First-principles data

Crystal & Symmetry & Case & Method & Remark & Result \\
\hline
SiC (silicon carbide) & P6$_{3}$mc, #186 & titanium occupying the silicon site at a fault with the (4,1) stacking sequence on the (0001) plane, 4H polytype, Zhdanov symbol read towards the Si-terminated face, charge state q = 0 & HSE06 on r2SCAN geometries (VASP) & not checked against measurements & stacking-fault segregation energy (site closest to the fault plane, bulk k-site reference, negative if favorable) 0.085 eV; segregation energy E$_{seg}$ from the bulk cubic (k) site to the most favourable site near the fault (negative for binding) 0.006 eV \\
Ru (ruthenium) & P6$_{3}$/mmc, #194 & P solute atom at an Ru lattice site, coherent TB on (10-12), & PBEsol on r2SCAN geometries & not checked against measurements; the reference site may not be converged & segregation energy at the smaller site in the fault plane (negative = bound) -1.560 eV \\
substitutional P at the Ir site 0.8 Å below the Si-terminated IrSi(011) surface & - & unit cell with b < a < c, P leaves the site during geometry optimization & rev-vdW-DF2 & this method missed its lab check on pure metals; metastable, as the impurity lies lower away from the site; reference state: a whole plane shifted sideways, so it may depend on the slab's size & segregation energy E$_{seg}$ with respect to the same type of site at a depth of 3.5 Å (negative if this site is favoured) -0.78 eV \\
RuAl (ruthenium aluminide) & Pm-3m, #221 & substitutional Al on the Ru sublattice at an anti-phase boundary on (110), 1/2[1-11] shift, after a sideways translation away from the ideal geometry & RPBE on r2SCAN geometries & not checked against measurements; the reference site may not be converged & E$_{seg}$ at the site nearest the fault plane, negative for binding 0.015 eV; segregation energy at the lowest-energy site near the fault (negative = bound) -0.018 eV \\
W (tungsten) & Im-3m, #229 & Be solute atom at an W lattice site, coherent TB on (112), & RPBE on r2SCAN geometries & not checked against measurements & E$_{seg}$ at the site nearest the fault plane, negative for binding 0.238 eV; segregation energy at the lowest-energy site near the fault (negative = bound) -0.281 eV \\
ZnO (zinc oxide) & P6$_{3}$mc, #186 & substitutional I on the O site at the (11-20) prismatic stacking fault, 1/2[1-101] shift, net charge +1 in units of the elementary charge & r2SCAN meta-GGA & not checked against measurements & E$_{seg}$ at the site nearest the fault plane, negative for binding -0.652 eV \\
Pt (platinum) & Fm-3m, #225 & S_Pt at the (111) intrinsic stacking fault & PBEsol on r2SCAN geometries & not checked against measurements; a lower structure may be missing; may be too low, as whole planes slid & E$_{seg}$ at the site nearest the fault plane, negative for binding -0.588 eV \\
Mo (molybdenum) & Im-3m, #229 & substitutional Te on the Mo site at the maximum of the generalized stacking fault energy (GSFE) curve for 1/2[11-1] slip on the (112) plane & PBEsol on r2SCAN geometries & not checked against measurements & E$_{seg}$ at the site nearest the fault plane, negative for binding -1.144 eV \\
GaSb (gallium antimonide) & F-43m, #216 & P solute atom at an Sb lattice site, coherent TB on (111),, ortho-twin, in the 0 charge state & r2SCAN meta-GGA & not checked against measurements & E$_{seg}$ at the site nearest the fault plane, negative for binding 0.023 eV; segregation energy at the lowest-energy site near the fault (negative = bound) 0.001 eV; Δγ per 1% of sites (dilute random solution estimate) -0.1 mJ/m² \\
Co in place of one Al atom in the top plane of the Al(111) surface & - & - & BEEF-vdW on rescaled rev-vdW-DF2 geometries & the same calculation in rev-vdW-DF2 missed its lab check on pure metals; a lower magnetic state may have been missed; reference state: a lower magnetic state may have been missed & segregation energy E$_{seg}$ with respect to the same type of site at a depth of 4.7 Å (negative if this site is favoured) 0.26 eV \\
GaN (gallium nitride) & F-43m, #216 & Si_Ga at the (111) intrinsic stacking fault, charge state +1 & HSE06 on r2SCAN geometries & not checked against measurements & dopant segregation energy at the site closest to the fault plane, taken from the side of the polar fault with the lower dopant energy, negative values meaning segregation is favored 0.091 eV; dopant segregation energy at the most favorable site near the fault, taken from the side of the polar fault with the lower dopant energy, negative values meaning segregation is favored 0.000 eV \\
Si (silicon) & Fd-3m, #227 & H interstitial at an extrinsic (111) SF, charge state +1 & HSE06 on r2SCAN geometries (VASP) & not checked against measurements & energy of segregation to the preferred site within or next to the fault (negative when segregation is favored) -0.049 eV \\
δ-Ni$_{2}$Si(100) slab with one atom of its terminating Ni plane replaced by Cu & - & shortest axis b, longest axis c & r2SCAN+rVV10 on rescaled rev-vdW-DF2 geometries & the same calculation in rev-vdW-DF2 missed its lab check on pure metals & segregation energy E$_{seg}$ with respect to the same type of site at a depth of 4.4 Å (negative if this site is favoured) -0.61 eV \\
substitutional B on the Ti site 1.3 Å below the Si-terminated C49-TiSi$_{2}$(021) surface & - & axes a < c < b, B relaxes off the site & RPBE on rescaled rev-vdW-DF2 geometries & the same calculation in rev-vdW-DF2 missed its lab check on pure metals; the real surface would probably be partly covered by its own adatoms; a host atom moved far off its site; metastable, as a structure with a displaced host atom lies lower; reference state: a host atom moved far off its site & segregation energy E$_{seg}$ with respect to the same type of site at a depth of 4.5 Å (negative if this site is favoured) -0.82 eV \\
Co/Si-terminated CoSi(100) slab with Ge substituted for one of its top-layer Si atoms & - & - & RPBE on rescaled rev-vdW-DF2 geometries & the same calculation in rev-vdW-DF2 missed its lab check on pure metals & segregation energy E$_{seg}$ with respect to the same type of site at a depth of 4.4 Å (negative if this site is favoured) -0.79 eV \\
Cu (copper) & Fm-3m, #225 & substitutional Au on the Cu site at the maximum of the generalized stacking fault energy (GSFE) curve for 1/2[1-10] slip on the (110) plane & r2SCAN meta-GGA & not checked against measurements & E$_{seg}$ at the site nearest the fault plane, negative for binding -0.010 eV; segregation energy at the lowest-energy site near the fault (negative = bound) -0.032 eV \\